Relaxed structures from a DFT study of these cases:
- Fe on Ga's site with added H near the interface of amorphous HfO2 on amorphous InGaZnO4
- Fe on Ga's site near the interface of amorphous HfO2 on amorphous InGaZnO4

They can include metastable forms and reference structures, such as a clean host or a free molecule. Learned potentials proposed many of the starting structures, and made any amorphous part.

A periodic cell (FeGa19HHf40In20O160Zn20, charge +3, net moment 1 μB), relaxed in r2SCAN:
261
Lattice="11 0 0 0 11 0 0 0 26.3517" pbc="T T T"
O 7.823 1.001 0.148
O 6.019 8.401 0.168
In 1.686 9.321 0.223
O 4.346 5.709 0.431
O 5.154 0.1 0.494
Ga 0.852 4.334 0.733
O 3.395 8.271 0.666
In 9.506 2.183 0.889
O 10.355 5.601 0.876
Zn 5.147 2.052 0.992
O 0.173 7.957 1.143
Zn 6.872 7.413 1.626
O 7.568 9.821 1.602
O 7.128 5.389 1.712
In 4.796 9.552 1.818
In 1.851 1.05 1.893
In 9.673 9.53 1.86
O 0.73 10.284 1.883
O 0.698 2.826 1.99
Zn 7.185 0.623 2.054
O 1.79 5.336 2.058
O 3.612 2.174 2.235
Ga 8.967 5.512 2.194
In 3.593 6.579 2.172
O 6.578 2.414 2.34
O 8.688 7.457 2.296
Ga 0.623 6.784 2.509
O 9.199 3.679 2.622
O 9.166 0.894 2.688
O 5.272 7.736 2.834
O 3.205 10.461 2.868
Zn 2.939 3.793 2.981
Zn 6.181 4.198 2.994
O 1.985 7.814 3.156
O 5.861 10.907 3.423
O 4.494 4.892 3.547
O 10.39 5.95 3.64
Ga 1.639 9.611 3.576
Zn 4.21 0.966 3.724
Zn 8.19 2.451 3.849
In 0.071 3.863 3.775
O 10.206 9.27 3.935
O 1.189 0.588 4.115
In 9.005 7.583 4.535
In 10.153 0.338 4.592
O 7.548 5.962 4.585
O 1.94 3.933 4.668
In 5.659 7.086 4.795
Ga 6.774 10.332 4.902
O 6.784 3.248 5
O 7.157 8.59 5.026
O 3.563 6.705 5.124
O 10.142 2.644 5.174
O 8.141 0.594 5.28
O 3.74 1.731 5.442
O 1.995 9.395 5.456
In 3.576 4.684 5.701
Ga 7.214 4.771 5.95
Zn 5.481 2.107 6.023
In 1.98 0.589 6.085
Ga 2.911 7.984 6.205
O 5.933 0.032 6.428
O 5.549 5.465 6.432
O 9.866 7.509 6.479
O 10.883 10.735 6.537
Zn 0.3 8.809 6.746
O 4.67 8.423 6.804
Ga 10.658 3.077 6.894
Ga 7.811 0.962 7.088
O 8.325 4.905 7.422
O 0.063 4.777 7.472
O 1.745 7.495 7.533
Ga 4.768 10.109 7.516
O 1.018 1.929 7.561
O 6.569 2.275 7.64
Ga 9.749 6.113 7.622
O 3.027 10.682 7.735
O 9.249 2.167 7.76
O 3.163 4.284 7.8
Zn 5.45 6.894 7.795
Zn 1.714 5.651 8.184
O 8.381 10.667 8.271
In 10.407 0.449 8.485
Zn 2.32 2.649 8.738
O 7.085 7.334 8.726
In 7.905 3.439 8.946
O 0.534 9.643 8.969
Zn 5.737 1.362 9.229
O 5.498 10.438 9.201
O 4.482 6.22 9.342
Ga 2.35 9.816 9.256
O 10.179 6.734 9.389
In 7.436 9.225 9.386
O 4.173 2.461 9.464
Ga 4.395 4.362 9.482
O 3.693 8.646 9.815
O 6.256 4.425 10.038
O 2.136 5.471 10.128
Ga 10.807 8.391 10.15
O 7.255 1.859 10.297
O 10.213 1.014 10.47
O 9.01 3.959 10.645
In 6.325 6.588 10.584
Ga 3.088 7.033 10.574
O 2.954 10.936 10.615
O 1.663 2.53 10.701
O 9.182 9.141 10.728
Ga 9.639 5.681 10.84
Fe 4.573 9.883 10.929
O 1.39 8.005 11.052
O 6.2 8.812 11.097
In 8.436 0.534 11.396
Zn 0.833 0.74 11.512
In 3.615 1.796 11.462
Ga 1.731 4.255 11.49
O 3.759 3.986 11.592
O 8.191 6.48 11.635
O 5.388 0.489 11.671
Zn 6.89 3.295 11.71
O 0.023 5.055 11.91
O 4.511 6.743 11.909
In 9.852 3.197 12.505
O 4.052 9.423 12.522
O 0.448 10.095 12.528
H 5.514 0.304 12.611
In 8.655 8.475 12.744
Ga 4.456 5.156 12.823
O 8.073 2.117 12.895
Ga 1.126 8.424 12.94
O 6.17 4.459 13.098
O 8.11 10.505 13.139
O 0.15 1.743 13.17
Zn 5.439 8.188 13.207
O 3.06 1.084 13.348
O 10.484 7.505 13.284
O 1.674 4.037 13.406
O 2.034 6.806 13.457
Zn 7.686 5.779 13.632
O 7.135 7.622 13.787
O 9.434 4.666 13.94
Hf 0.32 5.715 14.061
Zn 10.739 10.92 14.058
Zn 3.3 10.302 14.226
Hf 1.827 2.286 14.392
O 4.207 5.506 14.615
Hf 7.767 0.987 14.742
O 1.871 8.953 14.747
O 5.975 2.285 15.11
O 4.672 8.287 15.057
Hf 2.999 7.159 15.263
O 9.424 0.078 15.42
Hf 5.57 4.222 15.402
O 1.054 0.41 15.582
O 7.247 5.239 15.564
O 8.828 2.489 15.736
O 3.32 2.822 15.759
O 0.586 2.919 15.813
O 1.678 5.612 15.8
O 10.246 6.103 15.797
O 6.48 10.873 15.811
O 3.902 10.655 16.043
Hf 9.08 4.469 16.143
Hf 4.78 1.335 16.526
Hf 5.69 9.149 16.639
Hf 10.417 1.424 16.715
Hf 1.157 9.7 16.772
O 7.378 8.13 16.939
O 2.273 7.86 17.09
O 10.683 8.259 17.152
O 5.4 4.342 17.344
Hf 1.925 3.468 17.37
Hf 0.548 6.415 17.398
O 10.805 4.311 17.547
O 4.909 7.445 17.727
O 10.523 10.665 17.837
O 8.225 4.769 17.917
O 5.948 1.527 18.101
Hf 6.631 6.212 18.119
Hf 8.931 8.797 18.138
O 3.514 2.336 18.239
O 2.308 10.279 18.241
O 1.063 1.934 18.302
O 9.348 2.025 18.337
O 2.065 5.211 18.51
O 5.133 9.917 18.533
O 7.961 10.472 18.626
Hf 3.501 8.531 18.972
Hf 5.236 3.282 19.184
O 8.021 7.256 19.197
Hf 9.773 3.866 19.271
O 10.54 6.123 19.264
Hf 2.55 0.871 19.604
Hf 9.58 0.476 19.653
O 5.735 5.41 19.68
O 1.615 7.823 19.669
Hf 6.274 0.236 19.781
O 9.926 8.901 19.979
O 6.829 2.611 20.227
Hf 1.334 5.804 20.346
O 4.54 1.295 20.356
O 0.466 0.226 20.542
O 8.574 4.856 20.498
O 0.424 4.024 20.622
O 4.217 7.652 20.631
O 2.941 9.982 20.573
O 9.628 2.281 20.793
O 4.127 3.859 20.777
Hf 9.209 6.76 20.86
O 8.054 0.211 20.988
Hf 0.742 9.168 21.014
O 2.237 2.013 21.308
O 5.944 9.918 21.467
Hf 4.627 5.759 21.567
O 0.11 7.023 21.727
Hf 0.351 2.263 21.848
Hf 7.578 3.604 21.784
O 7.884 7.837 21.899
O 2.502 5.956 21.959
Hf 4.123 9.239 22.228
Hf 4.09 2.356 22.292
O 6.453 5.226 22.267
Hf 7.848 9.792 22.427
O 2.02 8.711 22.579
O 10.018 9.592 22.572
O 3.983 0.242 22.829
O 6.134 2.458 22.908
O 8.878 5.553 22.854
O 5.029 7.395 23.082
O 4.095 4.301 23.192
O 8.682 2.869 23.332
O 0.56 0.826 23.442
Hf 1.485 6.973 23.422
O 0.376 3.417 23.5
Hf 7.21 6.699 23.554
O 8.452 0.101 24.084
O 7.19 8.744 24.149
O 3.211 2.137 24.28
Hf 9.648 4.418 24.378
Hf 10.365 10.434 24.38
O 3.916 9.277 24.508
O 6.069 0.303 24.582
Hf 7.239 2.002 24.582
O 0.05 6.04 24.578
O 2.911 6.355 24.696
Hf 4.07 0.252 24.85
O 5.853 5.838 24.889
O 0.551 8.651 24.892
Hf 1.16 2.085 24.982
Hf 3.95 4.353 25.151
O 8.461 6.318 25.26
Hf 4.538 7.425 25.29
O 5.52 3.066 25.729
O 8.205 3.559 25.69
Hf 7.214 10.008 25.785
O 10.749 0.822 25.932
O 10.727 3.356 25.922
Hf 10.116 7.269 25.867
O 2.233 3.69 26.025
O 9.243 9.248 25.967
O 2.342 0.393 26.122
Zn 6.784 4.793 26.253

A periodic cell (FeGa19HHf40In20O160Zn20, charge +3, net moment 1 μB), relaxed in r2SCAN:
261
Lattice="11 0 0 0 11 0 0 0 26.3517" pbc="T T T"
O 7.835 1.021 0.058
O 6.02 8.376 0.118
In 1.72 9.326 0.228
O 5.168 0.076 0.46
O 4.347 5.708 0.467
Ga 0.923 4.369 0.706
O 3.408 8.232 0.724
In 9.478 2.182 0.843
O 10.423 5.638 0.921
Zn 5.252 2.02 0.992
O 0.18 8.012 1.108
O 7.607 9.763 1.548
Zn 6.979 7.531 1.621
O 7.171 5.435 1.702
In 4.832 9.578 1.833
In 9.69 9.595 1.848
O 0.743 10.331 1.839
In 1.905 1.06 1.901
O 1.92 5.452 1.93
O 0.894 2.935 2.031
Zn 7.262 0.594 2.081
O 3.692 2.149 2.212
Ga 8.998 5.521 2.237
O 8.781 7.456 2.34
O 6.64 2.441 2.357
Ga 0.616 6.774 2.421
In 3.601 6.691 2.451
O 9.25 0.878 2.629
O 9.245 3.668 2.61
O 5.374 7.779 2.846
Zn 2.92 3.769 2.887
Zn 6.161 4.219 2.896
O 3.189 10.439 2.859
O 1.898 7.837 3.198
O 5.845 10.876 3.424
O 4.486 4.875 3.484
O 10.459 5.934 3.643
Ga 1.555 9.644 3.574
Zn 4.223 0.945 3.728
Zn 8.134 2.502 3.825
In 0.104 3.869 3.788
O 10.332 9.331 3.922
O 1.21 0.65 4.095
In 9.137 7.623 4.526
In 10.173 0.416 4.575
O 1.994 4.033 4.613
O 7.643 6.027 4.623
In 5.823 7.224 4.83
O 3.69 6.816 4.946
Ga 6.828 10.401 4.871
O 7.318 8.688 5.048
O 6.78 3.307 5.058
O 8.16 0.704 5.244
O 10.185 2.674 5.19
O 3.758 1.73 5.432
O 2.023 9.448 5.445
In 3.652 4.778 5.583
Ga 7.242 4.834 5.966
In 2.005 0.637 6.071
Zn 5.468 2.168 6.056
Ga 2.973 8.025 6.091
O 5.98 0.095 6.39
O 5.589 5.598 6.429
O 9.946 7.533 6.479
O 10.927 10.771 6.498
O 4.725 8.499 6.721
Zn 0.383 8.833 6.751
Ga 10.681 3.094 6.91
Ga 7.771 1.006 7.082
O 1.858 7.463 7.428
O 0.101 4.787 7.49
O 8.33 4.968 7.465
Ga 4.79 10.191 7.464
O 1.046 1.963 7.57
Ga 9.802 6.128 7.604
O 6.523 2.291 7.707
O 3.223 4.333 7.658
O 3.046 10.719 7.728
O 9.254 2.19 7.753
Zn 5.456 7.031 7.804
Zn 1.768 5.666 8.156
O 8.411 10.675 8.189
In 10.43 0.434 8.424
Zn 2.235 2.683 8.851
In 7.925 3.428 8.939
O 7.006 7.444 8.874
O 0.564 9.574 8.884
O 5.516 10.478 9.13
Ga 4.422 4.424 9.178
Ga 2.37 9.846 9.237
O 4.517 6.275 9.312
Zn 5.664 1.413 9.418
O 10.187 6.754 9.365
In 7.414 9.351 9.385
O 4.097 2.607 9.527
O 3.698 8.718 9.896
O 6.217 4.389 9.977
O 2.248 5.45 10.115
Ga 10.81 8.412 10.133
O 7.328 1.85 10.297
O 10.358 0.921 10.41
In 6.354 6.445 10.602
Ga 3.122 7.064 10.565
O 1.58 2.654 10.747
O 8.991 3.984 10.671
O 9.164 9.141 10.693
O 2.733 10.998 10.651
Ga 9.636 5.71 10.805
Fe 4.498 10.108 10.999
O 1.366 7.962 11.065
O 6.21 9.23 11.266
In 8.609 0.62 11.399
O 5.163 0.658 11.488
Zn 0.905 0.594 11.594
In 3.489 1.923 11.552
Ga 1.69 4.345 11.57
O 8.198 6.514 11.626
Zn 6.891 3.279 11.708
O 0.004 5.171 11.902
O 4.607 6.771 11.894
O 3.531 3.988 12.039
H 6.675 9.798 11.955
In 9.876 3.258 12.539
O 0.245 9.933 12.525
O 3.987 9.455 12.596
In 8.711 8.459 12.728
O 8.028 2.128 12.893
Ga 4.494 5.223 12.899
Ga 1.108 8.335 12.95
O 7.84 10.456 12.925
O 10.859 1.561 13.124
O 6.224 4.518 13.081
O 2.643 1.052 13.267
Zn 5.373 8.249 13.301
O 2.053 6.697 13.44
O 10.45 7.47 13.387
O 1.228 3.9 13.524
Zn 7.723 5.827 13.734
O 7.119 7.662 13.744
O 9.392 4.652 14.001
Zn 10.462 10.764 14.003
Hf 0.274 5.703 14.144
Zn 3.222 10.345 14.146
Hf 1.48 2.146 14.483
Hf 7.419 0.962 14.602
O 4.29 5.516 14.713
O 1.844 8.872 14.716
O 5.664 2.253 15.033
O 4.679 8.285 15.164
Hf 3.005 7.137 15.269
O 9.025 10.909 15.273
Hf 5.686 4.224 15.41
O 0.716 0.344 15.512
O 8.419 2.361 15.716
O 7.348 5.218 15.656
O 6.117 10.828 15.712
O 2.913 2.651 15.832
O 1.667 5.637 15.821
O 0.075 2.819 15.869
O 10.226 6.014 15.911
O 3.373 10.745 16.03
Hf 9.197 4.275 16.199
Hf 4.552 1.261 16.513
Hf 10.004 1.181 16.556
Hf 5.821 9.016 16.706
Hf 1.288 9.726 16.728
O 7.508 8.053 16.902
O 2.393 7.861 17.112
O 10.802 8.252 17.136
O 5.398 4.26 17.328
Hf 1.79 3.363 17.487
Hf 0.605 6.404 17.455
O 10.892 4.323 17.648
O 5.053 7.373 17.802
O 10.484 10.607 17.782
O 5.865 1.45 18.027
O 8.306 4.637 17.955
Hf 6.745 6.109 18.14
Hf 9.031 8.745 18.134
O 3.484 2.27 18.248
O 9.34 1.995 18.279
O 2.266 10.248 18.332
O 5.123 9.882 18.481
O 7.979 10.412 18.539
O 1.039 1.956 18.609
O 2.119 5.145 18.555
Hf 3.549 8.484 18.992
Hf 5.231 3.197 19.141
O 8.098 7.191 19.199
Hf 9.824 3.792 19.311
O 10.58 6.11 19.317
Hf 9.664 0.424 19.622
Hf 6.315 0.22 19.727
Hf 2.556 0.832 19.657
O 5.848 5.291 19.697
O 1.664 7.758 19.67
O 9.976 8.911 19.967
O 6.849 2.494 20.158
O 4.561 1.252 20.354
Hf 1.381 5.757 20.382
O 0.51 0.156 20.589
O 8.631 4.785 20.56
O 4.283 7.587 20.639
O 3.001 9.909 20.595
O 9.692 2.195 20.746
O 0.432 4.016 20.716
O 4.161 3.818 20.755
O 8.107 0.149 20.906
Hf 9.25 6.7 20.916
Hf 0.791 9.111 21.026
O 2.264 1.979 21.358
O 5.974 9.909 21.433
Hf 4.672 5.705 21.557
Hf 7.514 3.538 21.733
O 0.16 7.009 21.751
Hf 0.377 2.214 21.861
O 7.877 7.807 21.883
O 2.555 5.937 21.987
Hf 4.169 9.219 22.235
Hf 4.122 2.297 22.273
O 6.488 5.197 22.329
Hf 7.888 9.777 22.391
O 2.075 8.674 22.591
O 10.054 9.544 22.564
O 4.005 0.207 22.831
O 6.146 2.398 22.865
O 8.942 5.661 22.896
O 4.135 4.266 23.149
O 5.078 7.366 23.129
O 8.694 2.897 23.243
O 0.615 0.807 23.452
O 0.393 3.386 23.515
Hf 1.52 6.955 23.453
Hf 7.229 6.73 23.572
O 8.501 0.122 23.996
O 7.244 8.752 24.124
O 3.283 2.14 24.283
Hf 9.71 4.395 24.321
Hf 10.387 10.417 24.36
O 6.103 0.272 24.547
O 3.907 9.267 24.529
Hf 7.3 1.953 24.555
O 0.068 6.026 24.6
O 2.93 6.307 24.736
Hf 4.111 0.25 24.861
O 0.598 8.629 24.88
Hf 1.191 2.064 25.008
O 5.782 5.783 25.004
Hf 4.02 4.26 25.081
O 8.429 6.331 25.315
Hf 4.512 7.453 25.313
O 8.28 3.544 25.625
O 5.583 3.032 25.707
Hf 7.241 10.005 25.797
O 10.757 0.833 25.907
O 10.772 3.369 25.95
Hf 10.129 7.282 25.863
O 9.278 9.258 25.901
O 2.288 3.685 25.995
O 2.364 0.403 26.104
Zn 6.978 4.833 26.232

A periodic cell (FeGa19HHf40In20O160Zn20, charge +3, net moment 1 μB), relaxed in r2SCAN:
261
Lattice="11 0 0 0 11 0 0 0 26.3517" pbc="T T T"
O 7.859 1.008 0.132
O 6.06 8.402 0.154
In 1.717 9.322 0.222
O 4.39 5.705 0.419
O 5.191 0.1 0.481
Ga 0.886 4.338 0.722
O 3.431 8.271 0.654
In 9.545 2.182 0.88
O 10.394 5.608 0.876
Zn 5.185 2.055 0.974
O 0.196 7.964 1.142
Zn 6.898 7.397 1.608
O 7.603 9.825 1.588
O 7.164 5.379 1.695
In 4.837 9.551 1.805
In 1.883 1.056 1.885
In 9.705 9.532 1.858
O 0.765 10.285 1.885
Zn 7.224 0.627 2.04
O 0.728 2.829 1.98
O 1.825 5.342 2.046
O 3.647 2.184 2.216
Ga 9.001 5.508 2.181
In 3.622 6.581 2.151
O 6.607 2.412 2.333
O 8.709 7.45 2.293
Ga 0.65 6.784 2.504
O 9.228 3.674 2.611
O 9.202 0.889 2.678
O 5.3 7.732 2.82
O 3.245 10.473 2.849
Zn 2.98 3.803 2.969
Zn 6.215 4.196 2.981
O 2.015 7.817 3.147
O 5.895 10.905 3.402
O 4.535 4.903 3.539
O 10.417 5.945 3.634
Ga 1.692 9.619 3.563
Zn 4.253 0.977 3.702
In 0.096 3.855 3.77
Zn 8.227 2.446 3.85
O 10.213 9.264 3.938
O 1.217 0.593 4.107
In 9.008 7.571 4.519
In 10.183 0.328 4.59
O 1.967 3.927 4.646
O 7.557 5.939 4.589
In 5.669 7.049 4.775
Ga 6.812 10.317 4.872
O 6.816 3.227 5.001
O 7.159 8.569 5.019
O 3.579 6.689 5.122
O 10.147 2.638 5.162
O 8.17 0.581 5.269
O 3.763 1.753 5.415
O 2.059 9.413 5.436
In 3.58 4.668 5.71
Zn 5.505 2.098 6.003
Ga 7.226 4.748 5.959
In 2.014 0.606 6.074
Ga 2.929 7.978 6.189
O 5.959 0.014 6.392
O 5.551 5.429 6.438
O 9.845 7.51 6.47
O 10.937 10.714 6.531
Zn 0.311 8.791 6.692
O 4.684 8.384 6.825
Ga 10.625 3.077 6.894
Ga 7.818 0.943 7.082
O 0.058 4.782 7.427
O 8.319 4.87 7.442
O 1.013 1.939 7.544
O 1.722 7.506 7.485
Ga 4.82 10.081 7.482
O 6.545 2.233 7.65
Ga 9.734 6.1 7.603
O 3.106 10.729 7.715
O 9.233 2.147 7.759
O 3.139 4.319 7.81
Zn 5.45 6.843 7.807
Zn 1.679 5.68 8.178
O 8.445 10.617 8.199
In 10.445 0.453 8.47
O 7.098 7.236 8.739
Zn 2.251 2.72 8.756
In 7.85 3.39 8.99
O 0.64 9.716 9.026
Zn 5.625 1.334 9.207
O 5.601 10.369 9.162
O 10.239 6.77 9.339
In 7.541 9.139 9.277
Ga 2.442 9.932 9.264
O 4.497 6.218 9.394
O 4.112 2.488 9.487
Ga 4.349 4.367 9.517
O 3.691 8.638 9.804
O 6.209 4.351 10.121
O 2.091 5.502 10.116
Ga 10.884 8.423 10.136
O 7.181 1.74 10.264
O 10.244 0.989 10.454
O 9.156 3.95 10.485
In 6.348 6.509 10.623
Ga 3.078 7.022 10.612
O 3.297 10.945 10.566
O 1.592 2.577 10.701
O 9.214 9.101 10.654
Ga 9.672 5.692 10.753
Fe 4.734 9.739 10.864
O 6.288 8.795 11.031
O 1.425 8.021 11.101
In 8.461 0.548 11.358
In 3.483 1.852 11.492
Ga 1.666 4.296 11.524
O 8.227 6.449 11.604
Zn 0.732 0.749 11.7
O 3.642 4.096 11.656
Zn 6.561 3.081 11.805
O 10.984 5.11 11.919
O 4.524 6.813 11.95
O 5.314 1.639 12.431
In 9.719 3.254 12.448
O 0.249 9.999 12.53
O 4.345 9.629 12.557
In 8.678 8.437 12.658
O 7.993 2.114 12.862
Ga 4.446 5.212 12.865
Ga 1.061 8.379 12.975
O 2.486 0.961 13.137
O 6.172 4.541 13.141
O 8.134 10.473 13.061
O 10.795 1.681 13.222
O 10.447 7.46 13.342
Zn 5.479 8.236 13.316
H 5.172 1.854 13.374
O 2.026 6.732 13.436
O 1.463 3.93 13.451
Zn 7.74 5.782 13.686
O 7.178 7.62 13.763
O 9.408 4.635 13.98
Zn 10.347 10.797 13.986
Hf 0.293 5.683 14.095
Zn 3.23 10.354 14.083
Hf 1.498 2.169 14.449
Hf 7.506 0.961 14.637
O 4.215 5.483 14.68
O 1.889 8.92 14.666
O 5.697 2.284 15.059
O 4.693 8.275 15.13
Hf 3.004 7.143 15.239
Hf 5.673 4.266 15.398
O 9.058 10.931 15.424
O 0.738 0.364 15.503
O 7.344 5.246 15.646
O 8.503 2.398 15.704
O 6.155 10.857 15.7
O 2.965 2.639 15.789
O 0.176 2.879 15.846
O 1.673 5.632 15.803
O 10.242 6.045 15.858
O 3.434 10.753 15.97
Hf 9.189 4.327 16.176
Hf 4.57 1.28 16.523
Hf 10.091 1.242 16.596
Hf 5.809 9.05 16.68
Hf 1.291 9.755 16.708
O 7.506 8.119 16.888
O 2.384 7.885 17.072
O 10.8 8.288 17.105
O 5.394 4.299 17.324
Hf 1.805 3.401 17.429
Hf 0.6 6.432 17.416
O 10.885 4.353 17.62
O 5.048 7.407 17.781
O 10.506 10.639 17.813
O 8.304 4.673 17.937
O 5.881 1.489 18.034
Hf 6.739 6.139 18.131
Hf 9.035 8.799 18.114
O 3.489 2.311 18.234
O 9.343 2.024 18.299
O 2.296 10.293 18.29
O 1.041 1.973 18.525
O 2.118 5.178 18.52
O 5.127 9.923 18.459
O 7.988 10.453 18.574
Hf 3.556 8.516 18.969
Hf 5.229 3.236 19.142
O 8.107 7.229 19.166
Hf 9.829 3.831 19.29
O 10.591 6.142 19.288
Hf 9.65 0.459 19.64
Hf 2.555 0.868 19.644
O 1.669 7.798 19.641
Hf 6.315 0.259 19.735
O 5.83 5.332 19.675
O 9.982 8.931 19.962
O 6.843 2.523 20.168
O 4.554 1.282 20.346
Hf 1.39 5.787 20.345
O 8.626 4.824 20.519
O 0.509 0.197 20.578
O 4.274 7.617 20.612
O 2.987 9.942 20.576
O 0.445 4.041 20.682
O 9.675 2.25 20.764
O 4.166 3.843 20.768
O 8.104 0.193 20.941
Hf 9.26 6.74 20.877
Hf 0.808 9.14 21.001
O 2.266 2.01 21.353
O 5.976 9.93 21.424
Hf 4.681 5.735 21.56
Hf 7.565 3.555 21.724
O 0.169 7.046 21.722
Hf 0.379 2.259 21.859
O 7.898 7.843 21.855
O 2.555 5.953 21.96
Hf 4.178 9.232 22.219
Hf 4.12 2.344 22.291
O 6.514 5.205 22.266
Hf 7.887 9.79 22.394
O 2.074 8.706 22.585
O 10.036 9.58 22.577
O 4.02 0.232 22.824
O 6.167 2.429 22.879
O 8.964 5.644 22.851
O 5.08 7.387 23.066
O 4.147 4.293 23.185
O 8.706 2.905 23.273
O 0.589 0.826 23.449
Hf 1.532 6.97 23.419
O 0.408 3.415 23.506
Hf 7.259 6.71 23.538
O 8.488 0.127 24.062
O 7.238 8.753 24.127
O 3.249 2.132 24.281
Hf 9.688 4.43 24.347
Hf 10.393 10.431 24.371
O 3.971 9.27 24.498
O 6.105 0.308 24.573
Hf 7.287 1.999 24.556
O 0.101 6.038 24.585
O 2.959 6.347 24.689
Hf 4.106 0.246 24.845
O 5.902 5.843 24.875
O 0.589 8.652 24.889
Hf 1.194 2.083 24.986
Hf 3.989 4.349 25.145
O 8.497 6.317 25.261
Hf 4.583 7.42 25.278
O 8.248 3.557 25.649
O 5.565 3.067 25.712
Hf 7.249 10.013 25.771
O 10.784 0.824 25.935
O 10.757 3.366 25.912
Hf 10.152 7.27 25.859
O 2.27 3.689 26.02
O 9.276 9.254 25.954
O 2.376 0.388 26.117
Zn 6.834 4.791 26.229
